With HSE, we obtain for boron in an interstitial position in monoclinic HfO2 (remark: a lower state may be missing; the host's gap may be too narrow; this method missed its lab check) a transition level ε(1-/3-) measured from the VBM of 4.94 eV and a transition level ε(1-/3-) measured down from the CBM of 0.79 eV. Calculations on an O atom (bonded to 1 Ga and 3 Zn at 1.85 to 2.05 Å) in a-In–Ga–Zn–O with cation ratio In:Ga:Zn = 1:4:1 (quenched sample no. 4, free of defects) with r²SCAN (remark: such values missed their lab check; a learned potential made the glass; the sign means little, as η is near 1) yield a nuclear quadrupole coupling constant C_Q of ¹⁷O of -2.67 MHz and an asymmetry parameter of the nuclear quadrupole interaction of 1. With rev-vdW-DF2, we obtain for CH3C(CH2)NH(ads) on HfN(100) with Hf/N termination (remark: this method missed its lab check) a ΔE_f (vs. CH4(g), NH3(g), H2(g)) of 1.28 eV. Calculations on germanium on a lattice site adjacent to magnesium on a lattice site in cubic diamond (C) (spin state with total moment 1 μB for defect charge -1 and 0 μB for defect charge -2) with HSE (remark: it has rearranged away from the named sites; the pair isn't bound at some charges; such barriers missed their lab check, and real ones can be far lower) yield a classical electron capture barrier at charge -1 from the configuration coordinate diagram of 0.00 eV and an E_b (Marcus), electron capture, q = -1 of 0.00 eV. With HSE06 (relaxed in HSE06), we obtain for an O vacancy holding one H in amorphous In-Ga-Sn-Zn oxide (In:Ga:Sn:Zn = 2:1:1:2) (mean over sites, Fermi level at the conduction band minimum, against ½O2 and ½H2) (remark: a learned potential made the glass; not checked against measurements) an energy required to form the defect in charge state +1 of 2.99 eV. With HISS, we obtain for Cl on O's site in Cu2O [Pn-3m] (net spin 1 μB at charge 0 and 0 μB at charge -1, in a metastable form at charge 0) (remark: it has rearranged away from the named sites; one charge is never the lowest (negative U); such values missed their lab check) a vertical transition energy for radiative electron capture, initial charge state 0 of 1.60 eV, a vertical absorption energy for exciting an electron from the defect at charge -1 to the conduction band of 2.33 eV, a photon energy of vertical emission on hole capture at charge -1, if radiative of 0.53 eV and a vertical photoionization energy for hole emission from charge state 0 of 1.26 eV. With r²SCAN, we obtain for an H atom (neighbours Ga at 1.60 Å (which has 3 O), Zn at 1.93 Å (3 O); nearest O at 2.73 and 2.74 Å) at an O vacancy holding two H (charge 0; as two H on metals; the missing O was bonded to 2 Ga and 2 Zn; nearest metals Ga at 2.2 Å, Ga at 2.4 Å, Zn at 2.5 Å, Zn at 2.6 Å and Ga at 3.6 Å) in amorphous oxide of Ga and Zn in the atomic ratio 2:1 (remark: such values missed their lab check, which had only other elements; a learned potential made the glass) a ²H quadrupole coupling constant C_Q of 0.065 MHz and an asymmetry parameter of the nuclear quadrupole interaction of 0.29. With r²SCAN, we obtain for a Ga atom (bonded to 4 O; 2.68 Å from the defect) at interstitial H (charge -1; as a hydroxyl; nearest metals Ga at 2.4 Å, Ga at 2.6 Å, Ga at 2.7 Å, Ga at 2.7 Å and Ga at 2.8 Å) in amorphous oxide of In and Ga in the atomic ratio 1:5 (remark: not checked against measurements; a learned potential made the glass; metals trap two of the electrons, and in HSE06 such forms are almost never as stable as charge +1; without the cell's charged background, about 0.2 eV higher per unit of positive charge; with the core hole its sign may differ) an initial-state chemical shift of the Ga 1s binding energy from its mean in the defect-free film of 0.06 eV and a defect-induced initial-state shift in the Ga 1s binding energy of the same atom of -0.41 eV. With PBEsol ΔSCF on r²SCAN+rVV10 geometries, we obtain for a C atom (in CH3; bonded to 3 H, and to Ga of the surface) of reacted AlMe3 (split into C2H6Al (on Ga and O) and CH3 (on Ga)) on bare β-Ga2O3 (010) surface (adsorbate coverage of 0.73 per nm²) (remark: its lab check passed, but had no case like this; the surface is metastable, as it has a lower form; other products may be lower) a C 1s binding energy (referenced to the vacuum level of the adsorbate-free surface, calibrated to one measured line) of 289.36 eV. With RPBE, we obtain for Pd impurity at the (11-22) symmetric tilt boundary with [1-100] tilt axis in hexagonal close-packed Ru (solute concentration at the boundary of 1 atom/0.95 nm²) (remark: only its sign in r2SCAN was checked against measurements) an effect of solute on work of separation, per solute atom, Rice-Wang (positive = cohesion-enhancing, negative = embrittling), ground-state solute site on either fracture surface of -1.00 eV. Calculations on the SiH2I2* → SiHI2* + H* step on Si-terminated NiSi2(111) at a CO precoverage of 7.8 nm⁻² (surface cell area 1.15 nm²) with rev-vdW-DF2 (remark: this method missed its lab check on clean surfaces' barriers; the layer has a lower arrangement that the search missed; the surface itself rearranges; counts from the reactant's rearranged layer; the top may be too high, as its layer is in a higher form than the reactant's; the layer is metastable; it binds differently on the clean surface) yield an E_TS(covered) − E_TS(clean), both relative to the gas phase of 0.36 eV. With RPBE//rev-vdW-DF2, we obtain for the reaction Al(CH3)2Cl* → Al(CH3)Cl* + CH3* on Al-terminated γ-TiAl(110) precovered with 17.5 F per nm² (surface cell area 1.37 nm²) (remark: the layer has a lower arrangement that the search missed; the barrier may be too high, as the path starts above the reactants' lowest state; the surface itself rearranges; the search may have missed a lower arrangement of the layer; may include a further rebuilding of the surface; DFT didn't follow the whole path; it binds differently on the clean surface) an E_TS(covered) − E_TS(clean), both relative to the gas phase of 0.91 eV.